With hybrid DFT (HSE06), we obtain for SrZn4Ge3 (P4/mmm) a B_0 of 63 GPa.
With DFT (PBEsol), we obtain for Mo replacing Al (MoAl) in zinc aluminate spinel (1 in every 8 substituted) a net spin magnetization integrated over the cell of 3 μ_B and a largest atomic spin magnetic moment of 1.827 μ_B.
Calculations on Ba replacing Y (BaY) in Cu1 O3 Y1 (Pnma, #62) (1 in every 8 substituted) with r2SCAN+D3(BJ)-ATM (remark: doubtful: it includes the strain energy of another functional's geometry) yield an energy of substitution of 5.3 eV.
With DFT (r2SCAN), we obtain for the (10-10) surface of Mg2ScPd2 (P-3m1) (11.7 Å film) an average DOS within approximately ±0.2 eV of the Fermi level of 0.448 states/eV per atom.
Calculations on a neutral In vacancy (VIn) in In1 O1 Ti3 (Cmcm, #63) (30-atom host supercell) with r2SCAN+D3(BJ)-ATM yield an average DOS within approximately ±0.4 eV of the Fermi level of 0.663 states/eV per atom.
With hybrid DFT (HSE06), we obtain for Se replacing As (SeAs) in As2 Sr4 Te1 (I41/amd, #141) (1 in every 8 substituted) (remark: doubtful: it includes the strain energy of another functional's geometry) an energy of substitution of -0.7 eV.
Calculations on Ga substituting for Cd (site 1 of 5) in Cd5HgS3Se3 (Cm) (1 in 15) with TM (remark: doubtful: it includes the strain energy of another functional's geometry) yield an energy of substitution of 0.5 eV.
Calculations on In2 N4 Si1 Zn1 (I-42m, #121) with mBJ yield a calculated band-gap energy of 1.9 eV.